Computed values

Compound	Space group	Case	Functional	Theoretical bandgap [eV]
orthorhombic beryllium silicon nitride	-	+1.5% biaxial strain in the (001) plane	PBEsol+D3(BJ)	5.05
TiRuAl$_{5}$	P4/mmm, no. 123	-3% biaxial strain in the (001) plane, other dimensions held	HSE06	0.00
NbMo$_{2}$C$_{2}$	R$\bar{3}$m, no. 166	-	HISS	0.00
Hf$_{3}$TiBi$_{2}$As$_{2}$	P3m1, no. 156	-	vdW-DF-cx	0.00